Computed values

r²SCAN predicts that antiperovskite Sr3SnO (Pm-3m) has a cell volume per atom of 27.4 Å3/atom.
PET-MAD-S 1.6 (machine-learned potential) predicts that intermetallic CaZn3Al (I4mm) has a cell volume per atom of 18.9 Å3/atom.
HSE06 gives Rb3TaSe2Po2 (Fmm2) a cell volume per atom of 42.7 Å3/atom.
GGA-PBEsol predicts that intermetallic V10Co (C2/m) has a cell volume per atom of 12.6 Å3/atom.